Computed values

orthorhombic Cd<sub>2</sub>As<sub>2</sub>Te [P222<sub>1</sub>] by r²SCAN → density 5.44 g/cm³, energy above competing phases 85 meV/atom, cohesive energy 2.26 eV/atom
GdSc23Te12Se24 [Pmm2] by r2SCAN+rVV10 → density 4.77 g/cm³, energy above competing phases 37 meV/atom, cohesive energy 5.04 eV/atom
rock-salt CrN by r²SCAN → density 6.17 g/cm³, energy above competing phases -315 meV/atom, cohesive energy 5.00 eV/atom [expt.: density 6.1 g/cm³ (NaCl type, X-ray density, X-ray powder diffraction), cohesive energy 5.15 eV per atom (rock-salt)]
SrCa3Mn8O16 [P1] by r2SCAN+U → density 4.86 g/cm³, energy above competing phases 35 meV/atom
hexagonal BaInI<sub>3</sub> [P6<sub>3</sub>/m] by r²SCAN → density 5.24 g/cm³, energy above competing phases 1 meV/atom, cohesive energy 3.11 eV/atom
Ca4Ni3Cr(P2O7)4 [P1] by r2SCAN+U → density 3.59 g/cm³
cubic CsHgCl<sub>3</sub> by r2SCAN+rVV10 → density 4.96 g/cm³, energy above competing phases 7 meV/atom, cohesive energy 2.59 eV/atom
rhombohedral ScSiS<sub>3</sub> [R-3] by r2SCAN+rVV10 → density 2.66 g/cm³, cohesive energy 5.05 eV/atom
triclinic EuMg<sub>3</sub>(BF<sub>4</sub>)<sub>8</sub> [P-1] by r2SCAN+rVV10 → density 3.07 g/cm³, cohesive energy 5.30 eV/atom
HfNb2C2 [R-3m] by DFT-LDA → density 9.98 g/cm³, energy above competing phases 8 meV/atom, states at Fermi level 0.25 per eV per atom
Ni4Pt2P [P4/mmm] by r²SCAN → density 12.46 g/cm³, energy above competing phases 66 meV/atom, cohesive energy 4.99 eV/atom, states at Fermi level 0.71 per eV per atom
Co16B15 [Cm] by r²SCAN → density 7.64 g/cm³, energy above competing phases 35 meV/atom, cohesive energy 5.68 eV/atom, states at Fermi level 0.36 per eV per atom
rhombohedral Ti<sub>9</sub>Cd<sub>2</sub>Tl<sub>2</sub>Al<sub>2</sub>C<sub>5</sub> [R3m] by r²SCAN → density 6.55 g/cm³, energy above competing phases 36 meV/atom, cohesive energy 5.35 eV/atom, states at Fermi level 0.38 per eV per atom
tetragonal Co<sub>2</sub>TaAl [P4/mmm] by r²SCAN → density 10.30 g/cm³, energy above competing phases 141 meV/atom, cohesive energy 5.61 eV/atom, states at Fermi level 0.35 per eV per atom
LaYTiO5 [P21/m] by r²SCAN → density 5.12 g/cm³, energy above competing phases 12 meV/atom, cohesive energy 7.07 eV/atom
monoclinic Tl(OH)F<sub>2</sub>·H<sub>2</sub>O [Cm] by r2SCAN+rVV10 → density 6.20 g/cm³, energy above competing phases 11 meV/atom, cohesive energy 3.49 eV/atom
orthorhombic Fe<sub>2</sub>AlB<sub>2</sub> [Pbam] by r²SCAN → density 5.95 g/cm³, energy above competing phases -57 meV/atom, cohesive energy 5.38 eV/atom, states at Fermi level 0.12 per eV per atom
cubic Ba<sub>2</sub>ZnTeO<sub>6</sub> [Fm-3m] by r2SCAN+rVV10 → density 7.00 g/cm³, energy above competing phases -59 meV/atom, cohesive energy 4.87 eV/atom
tetragonal Be<sub>2</sub>CdGe<sub>5</sub>As<sub>2</sub>Te<sub>2</sub> [P-4m2] by r²SCAN → density 5.29 g/cm³, energy above competing phases 49 meV/atom, cohesive energy 3.40 eV/atom
orthorhombic RbHgF<sub>3</sub> [Pnma] by r2SCAN+rVV10 → density 6.35 g/cm³, energy above competing phases -16 meV/atom, cohesive energy 3.05 eV/atom
monoclinic K<sub>7</sub>Zn<sub>4</sub>InSe<sub>8</sub> [Pm] by r²SCAN → density 3.63 g/cm³, energy above competing phases 34 meV/atom, cohesive energy 2.85 eV/atom
monoclinic NaBiTiO<sub>4</sub> [P2/c] by r2SCAN+rVV10 → density 6.22 g/cm³, energy above competing phases 17 meV/atom, cohesive energy 5.22 eV/atom
Pd2Pt4Te11 [P-3m1] by r2SCAN+rVV10 → density 9.02 g/cm³, energy above competing phases 91 meV/atom, cohesive energy 3.90 eV/atom, states at Fermi level 0.42 per eV per atom
trigonal Lu<sub>2</sub>YC [P3m1] by r2SCAN+D4 → density 7.94 g/cm³, energy above competing phases 20 meV/atom, states at Fermi level 0.39 per eV per atom